DFT results

An O atom (bonded to 2 Ga and 2 Zn at 1.85 to 2.17 Å) in amorphous multicomponent oxide with In, Ga and Zn cations in a mole ratio of 1:2:1 (pristine, quenched model 8) was studied in r2SCAN meta-GGA (remark: such values missed their lab check; a learned potential made the glass), where its ¹⁷O quadrupolar coupling constant C_Q equals -2.02 MHz and its η_Q equals 0.33.

Within LAK on r²SCAN geometries, an O atom (bonded to 2 In and 2 Zn; 3.89 Å from the defect) at an O vacancy holding one H (charge +1; as H on metal; the missing O was bonded to 3 In; nearest metals In at 2.1 Å, In at 2.3 Å, In at 2.5 Å, Zn at 3.4 Å and In at 3.5 Å) in amorphous multicomponent oxide with In, Ga and Zn cations in a mole ratio of 5:1:6 (remark: such values missed their lab check; a learned potential made the glass) is found to have a ¹⁷O quadrupolar coupling constant C_Q of 6.00 MHz.

An O atom (bonded to 3 In and 1 Zn; 3.00 Å from the defect) at an O vacancy (charge 0; the missing O was bonded to 3 In; nearest metals In at 2.0 Å, In at 2.3 Å, In at 2.6 Å, Zn at 3.2 Å and Zn at 3.3 Å) in amorphous indium zinc oxide with an atomic In:Zn ratio of 1:1 was studied in r2SCAN meta-GGA (remark: such values missed their lab check; a learned potential made the glass; it may ionize in a larger cell), where its ¹⁷O quadrupolar coupling constant C_Q equals -2.71 MHz and its η_Q equals 0.48.

Within r2SCAN meta-GGA, an O atom (bonded to 2 In and 1 Ga; to 3 In and 1 Ga without the defect; 3.85 Å from the defect) at interstitial H (charge -1; as H on metal; nearest metals Ga at 1.6 Å, In at 2.0 Å, Ga at 2.7 Å, In at 2.7 Å and Ga at 3.3 Å) in amorphous indium gallium oxide with an atomic In:Ga ratio of 1:1 (remark: such values missed their lab check; a learned potential made the glass; usually not the lowest form at this charge) is found to have a ¹⁷O quadrupolar coupling constant C_Q of 4.63 MHz and a η_Q of 0.14.